[PBEsol] monoclinic Th2PAsO (space group P2/m): mean atomic volume = 22.6 Å^3/atom
[r2SCAN+D4] monoclinic InGa3Se3S (space group Pm), 2D sheet, 2 ML: calculated bandgap = 1.87 eV
[PBEsol] hexagonal Fe3GaSi2 (space group P6/mmm): N(E) within ~0.4 eV of EF = 0.629 states/eV per atom, spin polarization ratio near the Fermi energy = -55.55 %, max. atomic spin moment ms = 1.412 μB, MCA energy (positive for easy-axis anisotropy) = 0.112 meV/atom, MAE density (easy axis if positive) = 1.372 MJ/m³, local orbital moment on the most magnetic species = 0.050 μB
[PET-MAD-S 1.6 (machine-learned potential)] orthorhombic InGa6As5Sb2 (space group Imm2), neutral Ga vacancy (site 5 of 6), 28 atoms per supercell, pure elements as reference: ΔEf = 2.15 eV
[HSE06] orthorhombic La2NTe (space group Cccm), neutral N self-interstitial, 32 atoms per supercell, pure elements as reference (remark: doubtful: it includes the strain energy of another functional's geometry): ΔEf = -2.52 eV
[r²SCAN] orthorhombic ZrCoZn4 (space group Pmma), neutral Zn vacancy (next to 2 Co), 24-atom supercell: N(E) within ~0.4 eV of EF = 0.543 states/eV per atom
[r²SCAN] triclinic SnGe2SiTe5S3 (space group P1): E_mix (ref. SnGe2SiTe8 and SnGe2SiS8, both P-4) = 15.46 meV/atom
[PBEsol] orthorhombic Hf3RhCo2 (space group Cmmm): N(E) within ~0.2 eV of EF = 1.030 states/eV per atom
[optB86b-vdW] hexagonal YbAgBi (space group P6_3mc), In dopant on a Bi site, substituted fraction x = 1/12 (remark: doubtful: it includes the strain energy of another functional's geometry): ΔE_sub = 0.67 eV
[LDA] Si8Ge3Sn5 (space group P1), Pb substituting for Si (site 5 of 8), 1 in 16: calculated energy of the lowest unoccupied state relative to the highest occupied state = 0.033 eV
[TASK] trigonal holmium oxide (Ho2O3) (space group P-3m1) (remark: not the ground state): max. atomic spin moment ms = 3.868 μB
[HSEsol] MgCd2Hg2S5 (space group Imm2), (100) surface, 4.1 Å film: calculated bandgap = 2.50 eV
[HSE06+D3(BJ)] orthorhombic WMoS2Se2 (space group Pmc2_1), 2D sheet, 1-layer: ionization energy = 5.88 eV
[HSE06] monoclinic LiFePb2O6 (001) (space group C2/c), film 8.5 angstroms in thickness (remark: not the ground state): E_vac − EF = 6.20 eV
[r²SCAN] tetragonal IrCo4 (100) (space group I4/m), film 8.4 angstroms in thickness: E_vac − EF = 4.38 eV
[PBEsol] tetragonal SrMg4Ag2 (001) (space group P4_2/mnm), film 9.1 angstroms in thickness: specific surface energy = 0.83 J/m2
[SevenNet-0 (machine-learned potential)] rhombohedral Y6LaSbO12 (space group R-3): arithmetic mean of the Voigt and Reuss shear moduli = 45.56 GPa, VRH-averaged elastic modulus E = 121.8 GPa, elastic stiffness constant C11 = 184.2 GPa, elastic stiffness constant C12 = 86.79 GPa, elastic stiffness constant C13 = 100.3 GPa, elastic stiffness constant C33 = 176.5 GPa
[PET-OMAD-S (machine-learned potential)] hexagonal CaCu2Si (space group P6_3/mmc): bulk elastic modulus = 66 GPa
[r²SCAN] orthorhombic In2Ga5As2Sb5 (space group Imm2), neutral As-on-Sb antisite defect (next to 4 Ga), 28-atom supercell: calculated energy of the lowest unoccupied state relative to the highest occupied state = 0.000 eV
[MACE-MPA-0 (machine-learned potential)] tetragonal IrNi3CuAl5 (space group P4mm): mean atomic volume = 12.6 Å^3/atom
[optB86b-vdW] tetragonal Ir3Ga2Al (space group P4/mmm): N(E) within ~0.2 eV of EF = 0.378 states/eV per atom
[PBEsol] wurtzite BP (space group P63mc), neutral P interstitial, 36-atom cell: calculated energy of the lowest unoccupied state relative to the highest occupied state = 0.000 eV
[r2SCAN+rVV10] monoclinic titanium trisulfide (TiS3) (space group P2_1/m), Pb dopant on a S site (site 3 of 3), substituted fraction x = 1/24: cell length a = 5.089 Å, lattice parameter b = 3.376 Å, lattice constant c = 8.916 Å, avg. dopant–NN distance (4 neighbors) = 2.896 Å, change in cell volume per atom = 2.420 %
[r²SCAN] monoclinic MoWS3 (space group Pm): calculated bandgap = 0.00 eV